Simulation summary

According to r²SCAN, Cu2MnSn (space group Cmcm) (-2.25% biaxial strain in the (100) plane) has a near-Fermi-level density of states (DOS, window half-width ≈ 0.2 eV) of 0.396 states/eV per atom, a spin polarization near the Fermi level of -31.98 %, a maximum spin magnetic moment on a single atom of 3.861 μB, an E$_{strained}$ − E$_{unstrained}$ of 8.897 meV per atom and an average in-plane normal stress (+ tensile, − compressive) of -4.038 GPa. In the lab, unstrained Cu2MnSn (Heusler, Fm-3m) shows an ordered moment of 4.1 μB (for Mn).